DFT results

r2SCAN meta-GGA predicts that Cs2RbNa3As2 [R-3m] (remark: doubtful: the cell and its end members may not have kept one structure) has an energy of mixing from Cs3Na3As2 and Rb3Na3As2 in the R-3m structure of 17.07 meV/atom.